Q: What does HSE06 give for PbCd2S3 (Cc, no. 9) (ordered, space group Cc) (remark: doubtful: it includes the strain energy of another functional's geometry)?
A: The energy relative to the ordered Imm2 structure is -1.971 meV per atom.